DFT results

When O vacancy close to the GaN(0001)/Al2SiO5 interface (interface 2, GaN (000-1) (N face)/amorphous Al2SiO5, d = 4.8 Å into the Al2SiO5, site bonded to 3 Al atoms) is calculated with HSE06 (remark: one site in one model; this method missed its lab check), the isotropic Al-27 hyperfine coupling of the atom with the most spin (charge state +1) is 896.7 MHz.